Compound	Symmetry	Functional	Remark	Formation energy referenced to the Fm-3m phases of SnTe and PbTe [meV atom⁻¹]
SnPbTe2	P4/mmm, no. 123	HSEsol	doubtful: it includes the strain energy of another functional's geometry	5.114